Calculated properties

We ran HSE06 on La_{i} in theta-Al2O3 (at the energy minimum of the migration path) (remark: a rival form or path lies close; not checked against measurements) and found that its lowest principal value of the elastic dipole tensor for q = +3, EF = E_VBM (positive = expansive) is 26.1 eV, its intermediate principal value of the elastic dipole tensor (positive = expansive) for charge state +3, Fermi level at the VBM is 31.5 eV and its most positive principal value of the elastic dipole tensor for charge state +3, Fermi level pinned at the VBM (positive for an expansive defect) is 45.7 eV. When an O atom (bonded to 2 Ga and 2 Zn; to 1 Ga and 2 Zn without the defect; 1.78 Å from the defect) at an O vacancy (charge +2; the missing O was bonded to 1 In, 2 Ga and 1 Zn; nearest metals In at 2.0 Å, Ga at 2.0 Å, Zn at 2.2 Å, Ga at 2.4 Å and Ga at 3.4 Å) in a-InGaZnO (In:Ga:Zn = 2:3:1) is calculated with r2SCAN (remark: not checked against measurements; a learned potential made the glass; includes a lasting rearrangement of the glass; without the cell's charged background, about 0.2 eV higher per unit of positive charge; with the core hole its sign may differ), the O 1s BE shift (initial state only) vs. mean O BE of the defect-free film is 0.22 eV and the O 1s BE shift (initial state only, same atom, defective minus pristine) is 0.67 eV. When gaseous CuC14F21H12O8P2, the monomer of Cu2(C6H6F9O3P)4(O2CCF3)2 (C6H6F9O3P has SMILES FC(F)(F)COP(OCC(F)(F)F)OCC(F)(F)F) (from the crystal with space group P21/c, 2 formula units per primitive cell, an ordered model of a disordered crystal) is calculated with rev-vdW-DF2, the molecular dipole moment is 3.23 D and the smallest harmonic vibrational wavenumber ν̃_min is 9 cm-1. We ran a mean-field microkinetic model on RPBE//rev-vdW-DF2 (worse than guessing on published processes) on Ni2Si thermal ALD with an AB sequence of NiCp(NO) and SiH3Cl on Ni-terminated δ-Ni2Si(100) (axes b < a < c) (doses: 10 Pa for 2 s then 100 Pa for 10 s, with 5 s purges) (remark: this model missed its lab check; the precursor already loosens a ligand as it lands; the model has no sink for the precursor's carbon, so any that stays limits growth; some by-products' volatility is assumed; saturation is unsure, as dense layers rebuild the surface; no growth of Ni2Si; that may be false, as this functional puts deposition too far uphill; not yet steady) and found that its net Ni deposition per ALD cycle at 100 °C is 0.00 atoms/nm² and its net Si deposition per ALD cycle at 100 °C is 0.00 atoms/nm². When a Br atom (bonded to Hf of the surface; accepting 2 H bonds from O) of reacted HBr (split into Br (on Hf) and H (on O)) on hydroxylated (-111) facet of m-HfO2 bearing 2.3 terminal and 2.3 bridging OH groups plus 2.3 adsorbed H2O per nm² (at a coverage of 0.76/nm²) is calculated with r²SCAN ΔSCF on r²SCAN+rVV10 geometries (remark: not checked against measurements; other products may be lower), the Br 3d5/2 XPS chemical shift referenced to the Br atom bonded to H in the free HBr molecule is -4.06 eV, the initial-state term of ΔEB(Br 3d5/2) relative to Br attached to H in HBr gas is -1.76 eV and the screening contribution to the Br 3d5/2 binding energy shift with respect to Br bound to H in gaseous HBr is -2.30 eV. When an O atom (neighbours Zn at 1.90 Å (which has 3 O), Zn at 1.92 Å (4 O), Zn at 2.01 Å (4 O), Zn at 2.04 Å (4 O); 2.4 Å from the defect) at an O vacancy (charge +2; the missing O was bonded to 4 Zn; nearest metals Zn at 1.9 Å, Zn at 2.3 Å, Zn at 2.3 Å, Zn at 2.6 Å and Zn at 3.1 Å) in amorphous oxide of In and Zn in the atomic ratio 1:5 (spectral broadening 1 eV, measured ZnO peak used as the energy calibration standard) is calculated with r²SCAN with a full core hole (remark: such values missed their lab check; a learned potential made the glass), the O K-edge absorption onset at a cross section of 0.25 Mb is 531.83 eV, the O K-edge XAS centroid (528–548 eV) is 538.95 eV, the X-ray absorption peak energy Ep (O K edge, 1st of 3 peaks) is 535.1 eV, the O K-edge NEXAFS peak energy (2nd peak out of 3) is 540.5 eV and the photon energy at the 3rd of 3 O K-edge absorption maxima is 542.8 eV. We ran r2SCAN on brittle cleavage along a (111) sheet of Al solutes occupying Cu lattice sites in Cu (space group Fm-3m, cubic) (Al coverage 4.52 atoms nm⁻² or 1 per 4 primitive 1×1 cells of the plane, no net cell charge, cut through a 2.06 Å interlayer gap, Al embedded in the bulk before separation) (remark: estimated from the stress that remains) and found that its dilation normal to the plane of the sheet is 0.04 Å. When Ga on Si's site next to Si on C's site in 4H-SiC (space group P63mc) (4H polytype, charge 0, spin 1/2, on the hexagonal site of Si and the quasi-cubic site of C, about Cs symmetry, nucleus: C with 3 Si at 1.85 to 1.86 Å and 1 Ga at 1.95 Å, 3.28 Å from the atom with the most spin) is calculated with r²SCAN on HSE06 geometries, the ∫(ρ↑ − ρ↓) dV over the atom's Voronoi cell is 0.041 electrons.